Simulation summary

| formula | symmetry | functional | result |
|---|---|---|---|
| GaPaBr6 | C2/m | r2SCAN+rVV10 | hole mass 4° off [101] 0.52 m0; hole mass 5° off [10−1] 0.89 m0; hole effective mass along the b axis 13 m0 |
| CaCoRuO6 | P312 | r2SCAN+U | hole effective mass m_h* in the (001) plane 8.7 m0; hole effective mass along the c axis 2.3 m0 |
| K2BrClF8 | Immm | r²SCAN | m*_h,a 3.0 m0; hole effective mass along the b axis 3.4 m0; hole effective mass along the c axis 40 m0 |
| Li2BaPa2O7 | I4/mmm | r²SCAN | hole effective mass m_h* in the (001) plane 2.0 m0; hole effective mass along the c axis 1.5 m0 |
| C4H12CuN2O6 | C2/c | r2SCAN+rVV10 | hole effective mass at 8° from the c axis 28 m0 |
| AgAsS2 | P21/c | r2SCAN+rVV10 | hole effective mass along the b axis 0.44 m0; hole effective mass along the c axis 0.99 m0; m_h* (⊥ bc plane) 4.2 m0 |
| C11H18N4S3 | P21 | r2SCAN+rVV10 | m*_h,a 1.2 m0; hole effective mass along the b axis 13 m0; hole effective mass m_h* normal to the (001) plane 21 m0 |
| Ti3V2W(PO4)6 | R3 | r2SCAN+U | hole effective mass along the c axis 37 m0 |
| NaI·2H2O | P-1 | r2SCAN+rVV10 | m_h* along [101] 1.6 m0; hole mass 19° off [011] 37 m0 |
| BaMoOF4 | Pbcm | r2SCAN+U | m*_h,a 5.7 m0; hole effective mass along the c axis 14 m0; hole effective mass along the b axis 39 m0 |
| C14H13BrF4N2O | P-1 | r2SCAN+rVV10 | m*_h,a 6.2 m0; hole mass 8° off [011] 33 m0 |
| C7H12O6 | P21 | r2SCAN+rVV10 | hole mass 3° off [10−1] 4.5 m0; hole effective mass along the b axis 8.0 m0; hole mass 26° off [101] 12 m0 |